- Ag2PdBr8 [C2/m]: r²SCAN+rVV10 EFG Vzz (Ag) 9.77 ×10²¹ V/m², η of the EFG at Ag 0.55
- Au6Ba2GaSi2 [R-3m]: r2SCAN average Bader charge of Ba 1.44 e, average Bader charge of Au -0.87 e, average Bader charge of Ga 0.69 e, average Bader charge of Si 0.83 e
- GaHfPd [P-62m]: r2SCAN C_abs/V of a small sphere in water (400–700 nm) 12 μm²/μm³, C_abs/V of a small sphere in water (700–1350 nm) 3.6 μm²/μm³
- Zr2CoNi6 [C2/m]: r2SCAN number of electrons in occupied 4d states per Zr atom 3.2, mean energy of the filled zirconium 4d states measured from the Fermi level -2.70 eV, number of electrons in occupied 3d states per Co atom 7.8, mean energy of the filled cobalt 3d states measured from the Fermi level -2.45 eV, number of electrons in occupied 3d states per Ni atom 8.8, mean energy of the filled nickel 3d states measured from the Fermi level -2.05 eV
- BeCl5KSr [C2/c]: r²SCAN+rVV10 EFG Vzz (K) -2.45 ×10²¹ V/m², η of the EFG at K 0.89, magnitude of the K quadrupole coupling constant 3.57 MHz, highest K NQR frequency 2.01 MHz, EFG Vzz (Sr) -7.29 ×10²¹ V/m², η of the EFG at Sr 0.42
- AgNdS3Sr [C2/m]: r²SCAN shifted to the HSE06 gap real part of the refractive index at 589 nm with the electric field 4° off the a axis 2.57, refractive index at 589 nm for light polarized nearly perpendicular to the ab plane 2.63, index of refraction for b-polarized light (589 nm) 2.65
- Nb3SBr7 [P3m1]: r²SCAN+rVV10 shifted to the HSE06 gap refractive index extrapolated to infinite wavelength 2.65, clamped-ion dielectric permittivity ε(∞) 7.01, RI at 589 nm 2.76, long-wavelength birefringence 0.350, Δn(589 nm) 0.810, direct absorption onset at α = 1 μm⁻¹ 1.60 eV
- Ga4ScTi3 [Pmma]: r2SCAN Sc magnetic moment 0.34 Bohr magnetons